{"formula": "diffusion of the pair of substitutional S and a vacancy on Ru sites along the Σ5 (310)[001] symmetric tilt grain boundary in CsCl-type RuAl", "xc": "DFT-r2SCAN", "remark": "not checked against measurements; may depend on the cell's width; the defect's lowest form includes an antisite, and might come apart", "segregation energy from the same defect in bulk RuAl (negative if bound) [eV]": -2.47}